{"compound": "Zn2AuAlTe4", "space_group": "I-42m", "system": "temperature: 600, bands: hse06, carriers: holes, doping: 19", "method": "AMSET without the carriers' screening of phonons (r2SCAN's bands fitted to HSE06's, with spin-orbit coupling)", "p-type carrier mobility at 600 K computed with AMSET [cm²/(V s)]": 37, "second-best-axis μp at 600 K computed with AMSET [cm²/(V s)]": 36, "Fröhlich scattering fraction for holes in the impurity-free crystal at 600 K [%]": 95, "hole POP scattering rate at 600 K (undoped crystal) [per ps]": 81.3, "AMSET-calculated mobility at 600 K for a hole concentration of 10¹⁹ cm⁻³ [cm²/(V s)]": 31, "p-type conductivity at p = 10¹⁹ cm⁻³ and 600 K (AMSET) [S/cm]": 49}
{"compound": "ZnIn2GeN4", "space_group": "I-4", "method": "r2SCAN+rVV10, Reuss's bound at 300 K", "BR (300 K, r2SCAN) [GPa]": 159.5}
{"compound": "MoVO5F", "space_group": "No. 4", "method": "r2SCAN+U", "total magnetic moment per atom [μ_B/atom]": 0.00}
{"compound": "ZnCuLaP2", "space_group": "No. 156", "system": "temperature: 900, bands: hse06, carriers: electrons, doping: 19", "method": "r2SCAN's bands fitted to HSE06's (with spin-orbit coupling)", "HSE06+SOC band gap of the bands used [eV]": 0.48}
{"compound": "NbTaCu6Te8", "space_group": "No. 216", "system": "temperature: 900, bands: hse06, carriers: electrons, doping: 19", "method": "AMSET without the carriers' screening of phonons (r2SCAN's bands fitted to HSE06's, with spin-orbit coupling)", "S (AMSET, ne = 10¹⁹ cm⁻³, T = 900 K) [uV/K]": -513, "AMSET power factor at 900 K and optimal electron doping [μW/(cm K²)]": 14.7, "peak n-type thermoelectric power factor S²σ at 900 K along the most favorable axis, from AMSET [μW/(cm K²)]": 14.7, "AMSET n-type PF_best/PF_worst at 900 K and the optimal doping for the best axis": 1.0, "maximum figure of merit zT under electron doping at 900 K using an assumed lattice thermal conductivity": 1.08}
{"compound": "cubic K2SiF6", "space_group": "Fm-3m", "method": "DFT-r2SCAN", "B0 [GPa]": 25}
{"compound": "Cu2HfSc", "space_group": "No. 225", "method": "DFT-r2SCAN", "total magnetic moment per atom [μ_B/atom]": 0.00}
{"compound": "WCrNi2O8", "space_group": "No. 1", "method": "DFT-r2SCAN", "largest site-resolved magnetic moment [μB]": 1.54, "saturation magnetization [T]": 0.00, "energy by which FM order is favored over the best competing order [meV per magnetic atom]": -21.2}